DFT results

InAl2PAs2 (I-4m2) by PBEsol => formation enthalpy -0.4 eV atom⁻¹
PdCu4 (I4/m, #87) by HSE06 => density of states N(E) averaged over approximately EF ± 0.2 eV 0.245 states/eV per atom
Ti4WRu3 (I4/mmm) by LDA+SOC => theoretical bandgap energy 0.0 eV
HfRh (Cmcm, #63) by PET-OMat-S (machine-learned potential) => wavenumber of the lowest-lying optical phonon at the Brillouin zone centre (negative if imaginary) 50.96 cm⁻¹
SbGa3P2As2 (P3m1, #156), at 4 GPa by r2SCAN => lattice parameter along the a axis 3.851 angstrom, cell length c 14.17 angstrom, D_calc 4.953 g/cc, average nearest-neighbour interatomic distance 2.399 angstrom, mean bond length between the Sb site and its 4 nearest neighbours 2.744 angstrom
CsLaO2 (P63/mmc, #194) by r2SCAN => wavenumber of the lowest-lying optical phonon at the Brillouin zone centre (negative if imaginary) 33.46 cm⁻¹, average electronic part of the relative permittivity 3.846, long-wavelength index of refraction (isotropic average) 1.961, birefringence (ne − no) -0.079
KMnSe2 (I-4m2, #119) by SCAN => magnetization M 1.0 μB per atom
CsLuSTe (R3m, #160), on the lattice of CsLaSTe by r2SCAN => total (electronic + ionic) dielectric constant 20
Cu2ScAlSe4 (I-42m, #121), +1.5% biaxial strain in the (001) plane, other dimensions held by PBEsol => wavenumber of the lowest-lying optical phonon at the Brillouin zone centre (negative if imaginary) 53.15 cm⁻¹
La3As2P (P-3m1, #164) by HSE06 => volume per atom 29 A^3/atom
BaAg2SiSe4 (I222, #23) by HSE06 => theoretical bandgap energy 1.3 eV; vs observed: BaAg2SiSe4 (tetragonal, I-42m): band gap 1.83 eV
ordered Ga0.75Al0.25P0.5Sb0.5 (Cmm2, #35), +3% uniaxial strain along [001] by PBEsol (remark: without LO-TO splitting) => maximum zone-center phonon frequency (no LO-TO splitting) 382 cm⁻¹
ZnB2O4 (zinc metaborate) (C2/c, #15) by SevenNet-l3i5 (machine-learned potential) => volume per atom 9 A^3/atom
In4SnO8 (C2/m, #12) by MACE-MPA-0 (machine-learned potential) => K0 98 GPa
Zn3InGaO6 (R3m, #160) by LDA => volume per atom 11 A^3/atom
BaNb2O6 (barium metaniobate) (P4/mmm, #123) by MACE-MPA-0 (machine-learned potential) (remark: without LO-TO splitting) => maximum zone-center phonon frequency (no LO-TO splitting) 821 cm⁻¹